{"formula": "FeCo4Ga5", "sg": "P4/mmm", "xc": "DFT-r2SCAN", "magnetic moment per atom [μ_B/atom]": 0.20}
{"formula": "Mg3La3Pt2Pd(10-10) surface", "sg": "P-62m", "case": "13.2 Å film", "xc": "DFT-r2SCAN", "average nearest-neighbor distance [angstrom]": 2.848, "film thickness measured between the outermost atomic centers [angstrom]": 12.05, "minimum atomic pair distance r_min [angstrom]": 2.690}
{"formula": "CoSn2", "sg": "I4/mcm", "case": "Ti substituting for Co, 1 in 8", "xc": "DFT-PBEsol", "density of states N(E) averaged over approximately EF ± 0.4 eV [states/eV per atom]": 0.612}
{"formula": "VMo2(010) surface", "sg": "P2_1/m", "case": "10.9 Å film", "xc": "r2SCAN+SOC", "density of states N(E) averaged over approximately EF ± 0.2 eV [states/eV per atom]": 0.825}
{"formula": "MgLa14Bi", "sg": "P4/mmm", "case": "neutral missing lanthanum atom (site 2 of 5), 32-atom cell", "xc": "DFT-PBEsol", "density of states N(E) averaged over approximately EF ± 0.4 eV [states/eV per atom]": 1.417}
{"formula": "α-Sr2VO4", "sg": "I4/mmm", "xc": "PBEsol+DMFT", "largest lasting magnetic moment of any d shell in the paramagnetic regime [Bohr magnetons]": 0.681, "maximum equal-time d-shell moment [Bohr magnetons]": 1.574}
{"formula": "YBiO3(0001) surface", "sg": "R-3", "case": "9.8 Å film", "xc": "SevenNet-l3i5 (machine-learned potential)", "surface energy σ [J/m²]": 0.79}
{"formula": "MgCu5(100) surface", "sg": "C2/m", "case": "11.6 Å film", "xc": "PET-MAD-S 1.6 (machine-learned potential)", "surface energy σ [J/m²]": 1.83}
{"formula": "ZrTiSb2", "sg": "P21", "xc": "r2SCAN+SOC", "computed electronic band gap [eV]": 0.00}
{"formula": "Ba2Mg2Ga", "sg": "P-1", "case": "silicon replacing gallium, 1 in 6", "xc": "DFT-PBEsol", "density of states N(E) averaged over approximately EF ± 0.4 eV [states/eV per atom]": 0.686}
{"formula": "NaCd4P3(11-20) surface", "sg": "R-3m", "case": "8.6 Å film", "xc": "PBEsol+D3(BJ)", "E_vac − E_CBM [eV]": 3.95}
{"formula": "Hf4CuZn3", "sg": "P4/mmm", "xc": "DFT-r2SCAN", "formation enthalpy [eV/atom]": -0.19}
{"formula": "MnNb2S6", "sg": "C2/m", "case": "ultrathin sheet, 2 layers", "xc": "rVV10", "remark": "not the ground state", "density of states N(E) averaged over approximately EF ± 0.2 eV [states/eV per atom]": 0.315, "electron spin polarization in an energy window around EF [%]": -51.04, "largest on-site spin moment [Bohr magnetons]": 2.859}
{"formula": "LaAuIn", "case": "(001)-oriented film, about 12 Å thick (on the ordered crystal's own axes)", "xc": "DFT-HSE06", "density of states N(E) averaged over approximately EF ± 0.2 eV [states/eV per atom]": 0.548}
{"formula": "Fe8Co2Pd4CuNi", "sg": "I4/mmm", "xc": "DFT-PBEsol", "magnetic moment per atom [μ_B/atom]": 1.66}
{"formula": "Sn6GeSi3", "sg": "R3m", "xc": "TPSS", "remark": "doubtful", "density of states N(E) averaged over approximately EF ± 0.4 eV [states/eV per atom]": 0.141}
{"formula": "Ga4Al2N5P", "sg": "R3", "case": "carbon replacing nitrogen (site 3 of 3), 1 in 10", "xc": "DFT-HSE06", "computed E_LUMO − E_HOMO [eV]": 0.000}
{"formula": "CsBC4N4", "sg": "C2/c", "xc": "DFT-PBEsol", "computed largest spacing between adjacent energy levels near the Fermi level [eV]": 6.228, "computed E_LUMO − E_HOMO [eV]": 6.228}
{"formula": "TiMo2NbTe4Se4", "sg": "Pm", "xc": "rev-vdW-DF2", "average volume per atom [A^3/atom]": 23.5}
{"formula": "BaSr4SnS6", "sg": "C2/m", "xc": "DFT-HSE06", "theoretical density [g/cc]": 3.944, "average nearest-neighbor distance [angstrom]": 2.986, "lattice parameter a [angstrom]": 7.436, "lattice parameter b [angstrom]": 12.91, "unit-cell edge length c [angstrom]": 7.432, "angle between the a and c axes of the conventional cell [°]": 109.5}
{"formula": "InAl3PSb3", "sg": "Pmm2", "case": "neutral missing antimony atom (site 3 of 3), 32-atom cell", "xc": "DFT-r2SCAN", "average nearest-neighbor outward relaxation at the defect site [angstrom]": -0.164, "displacement d_max of the most displaced host atom [angstrom]": 0.581}
{"formula": "TaNi6Ga", "sg": "P-6m2", "case": "neutral Ni vacancy (site 2 of 2), 24-atom cell, from the pure elements", "xc": "DFT-PBEsol", "formation energy E_f [eV]": 1.73}
{"formula": "M'-LuTaO4", "sg": "P2/c", "case": "Cd substituting for Lu, 1 in 4", "xc": "DFT-r2SCAN", "computed largest spacing between adjacent energy levels near the Fermi level [eV]": 4.498, "computed E_LUMO − E_HOMO [eV]": 0.000}
{"formula": "Rb3CoH6(110) surface", "sg": "Fm-3m", "case": "11.9 Å film", "xc": "DFT-HSE06", "E_vac − E_VBM [eV]": 4.15}